Calculated properties

According to RPBE//r2SCAN+rVV10, the etch step F2(g) → F (on a further Si) + F (on the site's own Si and its neighbour Ge), with the surface's Si-Ge parted (the first reaction of F2 near the Si-Si back bond of (*Ge)(*GeF)(*Si)SiF) on fluorine-passivated Si0.5Ge0.5(100)-2×1 surface with a single F bonded to every dimer atom (at a site with one Si that starts bonded to F at 1.59, Si at 2.35, Ge at 2.39 and Ge at 2.47 Å, 1.22 nm² cell) (remark: not checked against measurements; one random arrangement of the alloy) has an adsorption energy of the pre-reaction complex (negative if exothermic) of 0.26 eV and a product energy minus the sum of the isolated reactant energies of -5.89 eV. At the ωB97M-V//r2SCAN+rVV10 level, the reaction GaCH3(g) + H* → GaH(CH3)* (insertion in a surface bond) at a surface N atom on H-terminated GaN(000-1) (three out of four top-layer atoms carry H, 1.05 nm² simulation cell) (remark: not checked against measurements) shows a precursor-state adsorption energy before reaction (negative = bound) of -1.24 eV and a reaction energy with the separated reactants as the zero of energy, to the product of -1.37 eV. At the ωB97M-V//r2SCAN+rVV10 level, the etch step (*Si)2(*SiH)GeH + H2O2(g) → (*Si)(*SiH)GeH(OH) + *Si(OH) (H2O2 breaking the Ge-Si back bond; Ge in place of the reacting Si atom) on (2×1) Si(100) with H on every dimer atom, one each (surface unit cell of 1.18 nm²) (remark: not checked against measurements) shows an adsorption energy of the unreacted molecule (negative = exothermic) of -0.30 eV and a reaction energy with the separated reactants as the zero of energy of -3.49 eV. At the rev-vdW-DF2//r2SCAN+rVV10 level, the etch step (*O)2SiF2 + PF5(g) → (*O)SiF3 + *OPF4 (PF5 breaking the Si-O back bond) on geminal-silanol-terminated α-quartz SiO2(0001) (9.7 OH nm⁻²) (1.44 nm² supercell) (remark: not checked against measurements) shows an adsorption energy of the pre-reaction complex (negative if exothermic) of -0.36 eV, a product energy minus the sum of the isolated reactant energies of 2.21 eV and an energy of reaction from isolated reactants to product at the most favorable site sampled of 2.16 eV. According to RPBE//r2SCAN+rVV10, the etch step (*N)2SiF2 + COF2(g) → (*N)SiF3 + *N(COF) (COF2 breaking the Si-N back bond; once the site has reacted with 1 HF; the site also has a dative bond to *NH2) on β-Si3N4(0001) with 6.0 NH2 and 6.0 NH per nm² (1.50 nm² cell) (remark: not checked against measurements) has an adsorption energy of the pre-reaction complex (negative if exothermic) of -0.01 eV and a product energy minus the sum of the isolated reactant energies of 1.29 eV. According to HSE06-D3(BJ)//r2SCAN+rVV10, the ligand transfer F* + AlCl(CH3)2 → CH3* + AlFCl(CH3), which hands CH3 to a top Li atom (originally bonded to 5 F) on (100) LiF (surface unit cell of 1.18 nm²) (remark: not checked against measurements) has an adsorption energy of the unreacted molecule (negative = exothermic) of -1.65 eV, a net reaction energy including product desorption, relative to the separated reactants of 1.58 eV, a ΔE_rxn (separated reactants → adsorbed products, before desorption) of -0.21 eV and an energy of the desorbed gaseous product relative to its adsorbed state of 1.79 eV. At the rev-vdW-DF2//r2SCAN+rVV10 level, the reaction C2H4(g) → C2H4* (addition to dangling bonds; one C atom bonds to each site) at neighbouring atoms of two dimers in one row (bare Ge and bare Ge) on clean Ge(001)-2x1 (surface cell area 2.56 nm²) (remark: not checked against measurements) shows a precursor-state adsorption energy before reaction (negative = bound) of -0.57 eV and a reaction energy with the separated reactants as the zero of energy, to the product of -0.88 eV. At the r2SCAN+rVV10 level, the reaction B(CH3)3(g) → B(CH3)2* + CH3* (dissociative adsorption) at two neighbouring top atoms (bare Si and bare Si) on 4H-SiC(0001) that is otherwise covered with H (surface cell area 0.98 nm²) (remark: not checked against measurements; its electronic state is in doubt) shows a precursor-state adsorption energy before reaction (negative = bound) of -0.71 eV and a reaction energy with the separated reactants as the zero of energy, to the product of -2.59 eV.